First-principles data

r2SCAN+rVV10 gives PtTe3Y4 [#65] an absorption cross section per particle volume (C_abs/V) for a small sphere immersed in water, 400 to 700 nm of 11 μm²/μm³ and an absorption cross section per particle volume (C_abs/V) for a small sphere immersed in water, 700 to 1350 nm of 14 μm²/μm³.
r2SCAN+rVV10 shifted to the HSE06 gap gives C13H19NO3 [#2] a direct optical absorption onset E_onset at 1 μm⁻¹ of 4.20 eV, a calculated absorption edge offset above Eg of 0.06 eV, a direct optical absorption onset E_onset at 10 μm⁻¹ of 4.22 eV, an α at 589 nm (direct transitions only) of 0.00 per μm and a maximum theoretical PV efficiency for a 0.5-micrometer-thick absorber (direct absorption only) of 0.0 %.